First-principles data

Q: What does PBE give for the (11-20) surface of Al5In2 (space group R-3m) (film 7.7 angstroms in thickness)?
A: The surface energy is 0.5 J/m2.

Task: estimate the WC result for the (100) surface of LaAlO3 (space group I4/mcm) (5.4 Å film) (remark: doubtful: it includes the strain energy of another functional's geometry).
Answer: surface energy 1.5 J/m2